First-principles data

thorium selenite (space group Pnnm) / DFT-HSE06 / calculated band gap 5.98 eV
Al8C3N4 (space group R-3m) / DFT-r2SCAN / density 3.10 g/cm³ / energy above competing phases 115 meV/atom / cohesive energy 5.57 eV/atom / states at Fermi level 0.092 per eV per atom [observed: density 3.05 g/cm³]
Ni3Fe2TcO8 (space group R-3m) / DFT-r2SCAN / calculated band gap 1.52 eV
K2MgSiS4 (space group I-42m) / HSEsol / calculated band gap 4.77 eV
LiMnSb (space group P4/nmm) / r2SCAN+rVV10 / largest atomic moment 4.11 μB / magnetisation 0.00 T / lead of parallel spins over the best other order -330 meV per magnetic atom
La3Ti4O12 (space group Im-3) / DFT-PBE / shear modulus 95 GPa / Young's modulus 243 GPa
Fe3Be2Ge (space group P-3m1) / DFT-r2SCAN / largest atomic moment 2.51 μB / magnetisation 1.26 T / size of the spin polarisation at Fermi level 56 % / lead of parallel spins over the best other order 16 meV per magnetic atom
LiAlV4O6 (space group C2/m) / r2SCAN+U / volume 9.6 Å³ per atom